Calculated properties

[PBEsol] ScZrCoSi₂ (space group C2/m, monoclinic): formation energy = -0.96 eV/atom
[HSE06] CaPb₃Ge₂O₈ (space group C2, monoclinic) (remark: doubtful): hole effective mass (harmonic mean over directions) = 1.506 m_0
[vdW-DF] (100) Ta₅W surface (space group Cmmm, orthorhombic), 13.8 Å thick (remark: doubtful: it includes the strain energy of another functional's geometry): surface energy γ = 2.53 J m-2
[r2SCAN] (010) Ag₃BrI₂ surface (space group Imm2, orthorhombic), 13.5 Å thick: IP = 6.14 eV